First-principles data

Formula	Space group	Theory	Bulk modulus B_0 [GPa]
Ti-W-Mn compound TiWMn4	F-43m, #216	SevenNet-l3i5 (machine-learned potential)	207